With r²SCAN + SOC, we obtain for CaTi(PO4)2 (space group P-3m1, #164) an energy separation of the spin-split valence bands of 0.00 meV, a spin-splitting parameter α of the valence band of 0.00 eV Å, a SOC-induced conduction-band spin splitting of 0.00 meV and a conduction-band spin-splitting coefficient α of 0.00 eV Å.

With r²SCAN + SOC, we obtain for Cs2CeCu2Se4 (space group C2/m, #12) an energy separation of the spin-split valence bands of 0.00 meV, a spin-splitting parameter α of the valence band of 0.00 eV Å, a SOC-induced conduction-band spin splitting of 0.00 meV and a conduction-band spin-splitting coefficient α of 0.00 eV Å.